Simulation summary

When Zn₆YSr₅ (#65) is calculated with r2SCAN, the C44 is 22.4 GPa, the C55 is 23.5 GPa and the C66 is 15.5 GPa.
We ran r2SCAN on Nb8Pt (I4/mmm) and found that its volume per atom is 17.6 Å^3/atom.
We ran r2SCAN on Sc2Ni2In (Cmmm) and found that its PDOS(EF) of scandium 3d orbitals per eV per atom of Sc is 0.56, its PDOS(EF) of nickel 3d orbitals per eV per atom of Ni is 0.42, its PDOS(EF) of indium 5s orbitals per eV per atom of In is 0.035 and its PDOS(EF) of indium 5p orbitals per eV per atom of In is 0.45.
We ran r2SCAN+U+rVV10 on K3WBr2Cl6 (C2/m) and found that its unsigned on-site spin magnetic moment (W, w/ SOC) is 0.62 μ_B and its total spin magnetization with SOC is 0.95 μB per formula unit.
When NaV4O10 (P-1) is calculated with r2SCAN+U, the volume per atom is 13.0 Å^3/atom.
When SrAl₂Cl₈ (strontium tetrachloroaluminate) (#142) is calculated with r2SCAN+rVV10 shifted to the HSE06 gap, the refractive index perpendicular to the c axis at 589 nm is 1.63 and the RI at 589 nm (along c) is 1.64.
We ran r2SCAN on Pd2TiSb (P4/mmm) and found that its G-modulus is 50.5 GPa, its Young's modulus is 137 GPa, its Poisson's ratio σ is 0.35, its calculated density is 9.53 g/cm³, its bulk modulus (K) is 155 GPa and its universal anisotropy factor AU is 0.57.
When TaMnP (P-62m) is calculated with r2SCAN, the L* is 79, the redness (a*) is 0.00, the b* coordinate in CIELAB colour space is 2 and the colour coordinate C* (CIELAB) is 3.
When Bi₄Pt₂Sr₃ (#12) is calculated with r2SCAN+rVV10, the reflectivity for light of wavelength 450 nm is 42 %, the reflectivity for light of wavelength 550 nm is 46 %, the reflectivity for light of wavelength 633 nm is 48 % and the reflectivity for light of wavelength 650 nm is 49 %.
When In₂BaGe₂ (#164) is calculated with r2SCAN, the minimum In–Ge interatomic distance is 2.75 Å and the minimum Ba–Ge interatomic distance is 3.37 Å.
We ran r2SCAN on Ti2Ta3Si4 (P21/c) and found that its imaginary part of the interband dielectric function at 0.5 eV is 76, its imaginary part of the interband dielectric function at 0.75 eV is 49, its imaginary part of the interband dielectric function at 1 eV is 37, its imaginary part of the interband dielectric function at 1.25 eV is 29, its imaginary part of the interband dielectric function at 1.5 eV is 25 and its imaginary part of the interband dielectric function at 2 eV is 19.
When Li4SrCaSi2O8 (Pbcm) is calculated with r2SCAN, the me* along a is 0.60 m_e, the electron effective mass along the c axis is 0.61 m_e and the electron effective mass along [010] is 0.66 m_e.
When Mo₁₄VTa (#65) is calculated with r2SCAN, the mean Bader charge on tantalum atoms is 0.58 e, the mean Bader charge on vanadium atoms is 0.77 e and the mean Bader charge on molybdenum atoms is -0.10 e.
We ran r2SCAN on ScMgPdAl (F-43m) and found that its ⟨ε2^inter⟩ (800–2500 nm) is 15.
We ran r2SCAN on Ca2Zn2Ga (C2/c) and found that its formation enthalpy is -0.38 eV/atom.
We ran r2SCAN on Ni2SeS (Cmm2) and found that its C11 is 86.0 GPa, its C12 is 35.7 GPa, its C13 is 33.1 GPa, its C22 is 70.5 GPa, its C23 is 30.1 GPa and its C33 is 76.5 GPa.
We ran HSE06 on AuHgSe (#12) and found that its calculated direct gap Eg^dir is 0.87 eV, its calculated energy gap including spin-orbit interaction is 0.61 eV and its calculated direct band gap with SOC is 0.78 eV.
When VLiI₄ (#2) is calculated with r2SCAN+U+rVV10, the electron effective mass me* at 22° to [11̄0] is 2.3 m_e, the electron effective mass me* at 16° to [011̄] is 5.0 m_e and the electron effective mass me* at 22° to [111] is 7.7 m_e.
When CrN₂Se₂ (#12) is calculated with r2SCAN+rVV10, the mean Bader charge on chromium atoms is 1.19 e, the mean Bader charge on nitrogen atoms is -0.01 e and the mean Bader charge on selenium atoms is -0.58 e.
We ran r2SCAN on InRaIO₆ (#149) and found that its electric field gradient (EFG) Vzz at iodine nuclei is 1.47 ×10²¹ V/m², its ηQ(I) is 0.00, its magnitude of CQ(I) is 24.5 MHz, its highest NQR transition frequency for I is 7.34 MHz, its electric field gradient (EFG) Vzz at oxygen nuclei is 14.0 ×10²¹ V/m² and its ηQ(O) is 0.33.
We ran r2SCAN on HgMnS₄C₄N₄ (#82) and found that its average Bader volume of Hg is 23.6 Å³, its average Bader volume of Mn is 12.7 Å³, its average Bader volume of C is 11.6 Å³, its average Bader volume of N is 20.9 Å³ and its average Bader volume of S is 29.1 Å³.
When NiSr₂Ge₂ (#12) is calculated with r2SCAN, the real relative permittivity (n² − k²) at 633 nm is 1.7 and the imaginary part of the dielectric function at 633 nm is 13.
We ran r2SCAN on Pd6AgGa (P4/mmm) and found that its minimum Pd–Ga interatomic distance is 2.69 Å, its nearest-neighbour Pd–Pd distance is 2.69 Å and its minimum Pd–Ag interatomic distance is 2.80 Å.
When CrTiAs₂ (#164) is calculated with r2SCAN, the DOS at the Fermi level is 0.36 per eV per atom.